DFT results

PBEsol predicts that a substitutional gallium atom in Li (P-3m1, no. 164) (1 in every 72 substituted) has a unit-cell parameter a of 3.048 Å, a c of 4.986 Å, a mean distance between the dopant and its 12 nearest neighbours of 2.900 Å and a volume change per atom of -1.627 %.
PBE predicts that phosphorus incorporated on the sulfur sublattice in galena (PbS) (1 in every 16 substituted) has a unit-cell parameter a of 5.993 Å, a mean distance between the dopant and its 6 nearest neighbours of 2.938 Å and a volume change per atom of -0.749 %.
PBE predicts that phosphorus incorporated on the silicon sublattice (next to 3 Ge and 1 Si) in GeSi3 (R3m, no. 160) (+4.5% equibiaxial strain in (0001) ∥ cubic {111}, replacing 1 in every 21) has a unit-cell parameter a of 4.096 Å, a c of 18.72 Å, a mean distance between the dopant and its 4 nearest neighbours of 2.464 Å and a volume change per atom of -0.860 %.
PBEsol gives Ta (Im-3m, no. 229) a unit-cell parameter a of 3.281 Å, a theoretical density of 17.02 g/cm^3, an average nearest-neighbor distance of 2.841 Å and a minimum nearest-neighbour distance of 2.841 Å. Measurements on it find a = 3.303 Å (cubic) and a density of 16.65 g/cm³ (initial density of shock-compression samples).
rev-vdW-DF2 gives sulfur incorporated on the bromine sublattice in Ga2AsBr (R3m, no. 160) (doped with 25% sulfur, biaxially strained by -0.5% in the ordered crystal's own (0001) plane) a unit-cell parameter a of 4.024 Å, a c of 22.97 Å, a mean distance between the dopant and its 3 nearest neighbours of 2.434 Å and a volume change per atom of -4.373 %.
PBE predicts that an ultrathin sheet of Sn3S2Se3Te has a unit-cell parameter a of 3.855 Å, a unit-cell parameter b of 20.02 Å and a vertical distance between the top and bottom atoms of 3.530 Å.
PBEsol predicts that tin incorporated on the arsenic sublattice (next to 3 Ga and 1 In) in In2GaSbAs2 (P3m1, no. 156) (1 in every 8 substituted) has a unit-cell parameter a of 4.308 Å, a c of 10.77 Å, a mean distance between the dopant and its 4 nearest neighbours of 2.665 Å and a volume change per atom of 1.279 %.
PBEsol gives CoPtNi (P3m1, no. 156) a unit-cell parameter a of 2.622 Å and a c of 6.193 Å.
r2SCAN predicts that TiMoC (I-4m2, no. 119) has a unit-cell parameter a of 4.267 Å, a c of 8.535 Å, a theoretical density of 6.662 g/cm^3, an average nearest-neighbor distance of 2.040 Å and a minimum nearest-neighbour distance of 1.993 Å.
PBEsol predicts that SrCo2P2 (I4/mmm) has a unit-cell parameter a of 3.731 Å, a c of 11.43 Å, a theoretical density of 5.585 g/cm^3, an average nearest-neighbor distance of 2.380 Å and a minimum nearest-neighbour distance of 2.188 Å. When it is measured, a = 3.794, c = 11.61 Å (ThCr2Si2 type).
PBEsol gives scandium incorporated on the gallium sublattice (site 3 of 3) in Ga3AlO6 (Cm, no. 8) (1 in every 9 substituted) a unit-cell parameter a of 12.05 Å, a unit-cell parameter b of 3.015 Å, a c of 5.900 Å, a mean distance between the dopant and its 4 nearest neighbours of 1.963 Å and a volume change per atom of 1.295 %.
PBEsol predicts that FeCo3Ni3Ge (P4mm, no. 99) has a unit-cell parameter a of 3.517 Å and a c of 6.949 Å.
PBE gives tungsten incorporated on the molybdenum sublattice (site 2 of 2) in Mo3CrN4 (P-6m2, no. 187) (1 in every 12 substituted) (remark: doubtful) a unit-cell parameter a of 2.818 Å, a c of 11.19 Å, a mean distance between the dopant and its 6 nearest neighbours of 2.187 Å and a volume change per atom of 0.139 %.
PBEsol predicts that carbon incorporated on the nitrogen sublattice (next to 3 Hf and 3 Zr) in HfZrTiN3 (P3m1, no. 156) (1 in every 12 substituted) has a unit-cell parameter a of 3.146 Å, a c of 7.644 Å, a mean distance between the dopant and its 6 nearest neighbours of 2.250 Å and a volume change per atom of 0.690 %.
PBEsol predicts that Sn substituting for As in FeAsS (P21/c) (1 in 12) has a unit-cell parameter a of 5.690 Å, a unit-cell parameter b of 5.614 Å, a c of 5.707 Å, a mean distance between the dopant and its 4 nearest neighbours of 2.490 Å and a volume change per atom of 1.488 %.
PBEsol predicts that fluorine incorporated on the oxygen sublattice in CdIn2O4 (I4_1/amd, no. 141) (1 in every 16 substituted) has a unit-cell parameter a of 6.547 Å, a c of 9.273 Å, a mean distance between the dopant and its 4 nearest neighbours of 2.370 Å and a volume change per atom of 1.826 %.
PBE predicts that CaCdF4 (R-3m, no. 166) has a unit-cell parameter a of 3.887 Å and a c of 19.12 Å.
PBEsol gives cobalt incorporated on the ruthenium sublattice (6-fold site) in tetragonal Ru2Si3 (P-4c2, no. 116) (doped with 12.5% cobalt) a unit-cell parameter a of 5.526 Å, a c of 8.776 Å, a mean distance between the dopant and its 6 nearest neighbours of 2.354 Å and a volume change per atom of -1.679 %.
PBE predicts that SnSi3C4 (Amm2, no. 38) has a unit-cell parameter a of 3.222 Å, a unit-cell parameter b of 6.463 Å, a c of 9.143 Å, a theoretical density of 4.379 g/cm^3, an average nearest-neighbor distance of 1.928 Å and a mean bond length at the C site for 4-fold coordination of 1.980 Å.
PBE predicts that Li4GeSiS6 (Cm, no. 8) has a unit-cell parameter a of 6.837 Å, a unit-cell parameter b of 11.77 Å and a c of 6.113 Å.
r2SCAN predicts that strontium incorporated on the potassium sublattice in KCrS2 (R-3m, no. 166) (doped with 14.3% strontium) has a unit-cell parameter a of 3.693 Å, a c of 20.80 Å, a mean distance between the dopant and its 6 nearest neighbours of 3.014 Å and a volume change per atom of 0.336 %.
PBEsol predicts that lead incorporated on the barium sublattice (20-fold site) in orthorhombic Ba2SiO4 (1 in every 8 substituted) has a unit-cell parameter a of 7.473 Å, a unit-cell parameter b of 5.720 Å, a c of 10.37 Å, a mean dopant–nearest-neighbour distance of 2.376 Å and a volume change per atom of 0.447 %.
PBEsol predicts that La2Pd2Cd (P4/mbm) has a unit-cell parameter a of 7.749 Å, a c of 3.952 Å, a theoretical density of 8.441 g/cm^3, an average nearest-neighbor distance of 2.902 Å and a minimum nearest-neighbour distance of 2.805 Å.
PBEsol gives phosphorus incorporated on the selenium sublattice (next to 3 Bi and 3 Sb) in a sheet of GeBiSbSe4 (1 in every 16 substituted) a unit-cell parameter a of 3.965 Å, a vertical distance between the top and bottom atoms of 10.30 Å, a mean distance between the dopant and its 6 nearest neighbours of 2.885 Å and an areal strain based on area per atom of -1.183 %.
PBEsol gives a sheet of Mo4Se7S a unit-cell parameter a of 6.499 Å and a vertical distance between the top and bottom atoms of 3.371 Å.
r2SCAN predicts that carbon incorporated on the nitrogen sublattice (site 3 of 5) in Al2B3N5 (Cm, no. 8) (doped with 20% carbon) has a unit-cell parameter a of 5.600 Å, a unit-cell parameter b of 2.709 Å, a c of 11.76 Å, a mean distance between the dopant and its 3 nearest neighbours of 1.563 Å and a volume change per atom of 1.831 %.
r2SCAN gives Cu substituting for Si in NbSiAs (P4/nmm) (1 in 8) a unit-cell parameter a of 3.490 Å, a c of 7.954 Å, a mean distance between the dopant and its 8 nearest neighbours of 2.556 Å and a volume change per atom of -0.245 %.
rev-vdW-DF2 predicts that Fe substituting for Mo in 3R-MoTe2 (R3m) (14.3% Fe) has a unit-cell parameter a of 3.542 Å, a c of 21.03 Å, a mean distance between the dopant and its 6 nearest neighbours of 2.613 Å and a volume change per atom of -0.370 %.
PBE predicts that germanium incorporated on the silicon sublattice (site 3 of 4) in LaPtInSi2 (Pmm2, no. 25) (doped with 25% germanium) has a unit-cell parameter a of 4.443 Å, a unit-cell parameter b of 4.493 Å, a c of 10.53 Å, a mean distance between the dopant and its 5 nearest neighbours of 2.673 Å and a volume change per atom of 1.840 %.
PBEsol predicts that an ultrathin sheet of BiSbTe3 has a unit-cell parameter a of 4.278 Å, a unit-cell parameter b of 7.425 Å and a vertical distance between the top and bottom atoms of 7.465 Å.
PBE+D3(BJ) gives phosphorus incorporated on the sulfur sublattice (site 3 of 3) in Sn2S3Se (P3m1, no. 156) (1 in every 12 substituted) a unit-cell parameter a of 3.696 Å, a c of 11.83 Å, a mean distance between the dopant and its 3 nearest neighbours of 2.586 Å and a volume change per atom of -0.290 %.
PBEsol predicts that tin incorporated on the gallium sublattice in CuAu-ordered InGaP2 (P-4m2, no. 115) (1 in every 8 substituted) has a unit-cell parameter a of 4.028 Å, a c of 5.714 Å, a mean distance between the dopant and its 4 nearest neighbours of 2.578 Å and a volume change per atom of 2.384 %.